DFT results

crystal, symmetry, case, theory, remark, conduction band minimum below the vacuum level [eV]
RaBe₂P₂, No. 139, "(100) surface, t_film = 11.3 Å", r2SCAN+D3(BJ)-ATM, -, 3.2
NaCdPS₄, No. 82, "(100) surface, t_film = 9.6 Å", PBEsol, -, 3.4
Ca₂Ta₂O₇, No. 12, "(110) surface, t_film = 10.9 Å", HSE06, -, 1.9
ZnAs₂, No. 96, "(001) surface, t_film = 19.3 Å", HSEsol, -, 3.4
LiC₂HO₂, No. 2, "(010) surface, t_film = 4.7 Å", PBEsol, -, 3.4
Al₂SiSe, No. 122, "(110) surface, t_film = 4.0 Å", r2SCAN+D3(BJ), -, 3.8
ZnSnF₆, No. 148, "(101̄0) surface, t_film = 7.6 Å", HSE06, -, 5.8
MgZn₃Te₄, -, "(112̄0) slab, around 11 Å in thickness", optPBE-vdW, -, 3.5
Ga₄BAs₄Sb, No. 160, "(112̄0) surface, t_film = 7.9 Å", BEEF-vdW, -, 4.3
MgCd₄Se₅, -, "(010) slab, around 9 Å thick, {110} surface in the parent cubic setting, substitutional S on the outermost Se sites", HSE06, -, 3.9
Sr₂SbBr, No. 141, "(001) surface, t_film = 10.0 Å", PBEsol, -, 2.8
Bi₂Se₂Te, -, "substitutional sulfur on the selenium site (S_Se) (3-fold site) in a sheet, x_S = 7.14%", r2SCAN, doubtful, 4.5